DFT results

DFT (r2SCAN) gives Sc2MoO6 [P-31m, No. 162] a magnetization M of 0.00 μ_B/atom.
DFT (r2SCAN) predicts that TaFe4P2 [P42/mnm, No. 136] has a magnetization M of 1.22 μ_B/atom.
r²SCAN+rVV10 gives Mg2CoSe3 [P-3m1, No. 164] (remark: the magnetic order is undecided) a magnetization M of 0.00 μ_B/atom.
DFT (r2SCAN) gives BaRuBe12 [Fm-3c, No. 226] a magnetization M of 0.00 μ_B/atom.
DFT (r2SCAN) gives Rh24SiB23 [P-3m1] a magnetization M of 0.00 μ_B/atom.
DFT (r2SCAN) predicts that bismuth indate [Pnma, No. 62] has a magnetization M of 0.00 μ_B/atom.
r²SCAN+rVV10 predicts that Ag2Bi2O3 [I4/mmm, No. 139] has a magnetization M of 0.00 μ_B/atom.
Experimentally, Cu2O(SeO3) (P213) has a saturation moment per atom of 0.151 μB (single crystal, 5 K, magnetometry). r²SCAN+U predicts that Cu2O(SeO3) [Cc] has a magnetization M of 0.00 μ_B/atom.
r²SCAN+U gives MnGeBO5 [P-1, No. 2] a magnetization M of 0.00 μ_B/atom.
r²SCAN+U predicts that Be4Al5V3O16 [Pmn21] (remark: the magnetic order is undecided) has a magnetization M of 0.07 μ_B/atom.
DFT (r2SCAN) predicts that Ho3Fe11B4 [P6/mmm, No. 191] (remark: 4f moments left out; the magnetic order is undecided) has a magnetization M of 0.69 μ_B/atom.
DFT (r2SCAN) gives AuGeN [P63cm, No. 185] a magnetization M of 0.00 μ_B/atom.
r²SCAN+rVV10 gives Y2Sc2ZrP3 [Ama2, No. 40] (remark: the magnetic order is undecided) a magnetization M of 0.06 μ_B/atom.
DFT (r2SCAN) gives Ba2ZnPdO4 [C2/c, No. 15] a magnetization M of 0.00 μ_B/atom.
r²SCAN+rVV10 predicts that Ga2SiS5 [C2221, No. 20] has a magnetization M of 0.00 μ_B/atom.
DFT (r2SCAN) gives MgAu3Al5 [P4/nmm] a magnetization M of 0.00 μ_B/atom.
DFT (r2SCAN) predicts that MgCuZn3 [P-3m1, No. 164] has a magnetization M of 0.00 μ_B/atom.
DFT (r2SCAN) predicts that CaScCCl [P63mc] has a magnetization M of 0.00 μ_B/atom.
DFT (r2SCAN) gives Heusler Ru2MnGa [Fm-3m] a magnetization M of 0.00 μ_B/atom.
vdW-DF3-opt2 gives AgCuSb2Te2S2 [Pm, No. 6] a magnetization M of 0.00 μ_B/atom.
r²SCAN+U gives CoInGaO4 [R3m, No. 160] a magnetization M of 0.00 μ_B/atom.
r²SCAN+rVV10 gives MoAu3P2 [P3, No. 143] a magnetization M of 0.00 μ_B/atom.
DFT (r2SCAN) predicts that ZrTiCr2Ge2 [Pmn21] has a magnetization M of 0.00 μ_B/atom.
r²SCAN+rVV10 gives Ru3S5F2 [R-3] (remark: the magnetic order is undecided) a magnetization M of 0.07 μ_B/atom.